Calculated properties

[GGA-PBEsol] tetragonal TiMoCN [P4/mmm, #123]: elastic Debye temperature = 727.5 K
[r²SCAN] NaNi2In2 [C2/m]: density of states within about 0.2 eV of the Fermi level = 0.540 states/eV per atom, shear modulus (Hill average) = 22.30 GPa, Young's modulus (Hill average) = 59.47 GPa, Poisson's ratio (Hill average) = 0.333, longitudinal speed of sound in a polycrystal = 3.790 km/s, transverse speed of sound in a polycrystal = 1.896 km/s
[OFR2] AlPS2 [P2/c]: density of states within about 0.2 eV of the Fermi level = 0.216 states/eV per atom
[HSE] Ag2SiSe2S [Cmc21]: volume = 23.7 Å³/atom
[SevenNet-0 (machine-learned potential)] MgNb3Ir2NiIn2 [Amm2]: volume = 17.0 Å³/atom
[vdW-DF2] orthorhombic Sr2TaNO3 [Immm, #71], at 2 gigapascals: calculated smallest direct gap = 0.730 eV
[AM05+SOC] cubic Ba2MnNbO6 (barium manganese niobium oxide) [Fm-3m, #225], ferromagnetic (001) planes stacked antiferromagnetically: density of states within about 0.4 eV of the Fermi level = 0.139 states/eV per atom, largest spin moment on one atom = 3.522 μB, largest orbital moment on one atom, in size = 0.002 μB
[r²SCAN] Ta7Co6 μ phase, at 3 gigapascals: calculated band gap = 0.00 eV